| formula | space group | theory | result |
|---|---|---|---|
| monoclinic Zr2NaKO6 | Cm, #8 | PBEsol | formation energy -2.5 eV per atom |
| LuInB2O6 | R-3 | PBEsol | harmonic average of the effective mass of holes over crystal directions 1.473 m_e; modulus of rigidity (Hill average) 69.05 GPa; Hill Young's modulus E_H 181.1 GPa; C11 304.2 GPa; C12 130.9 GPa |